DFT results

According to DFT (PBEsol), the (001) Ni₄ZnO₅ surface in #71 (thickness t = 7.3 Å) (remark: not the ground state; doubtful) has a work function of 4.56 eV.

At the DFT (PBEsol) level, SrCaIrRh3 in R3m shows a density of states within about 0.4 eV of the Fermi level of 1.108 states/eV per atom and an energy of mixing from Ca2IrRh3 and Sr2IrRh3 in the R-3m structure of 10.55 meV/atom.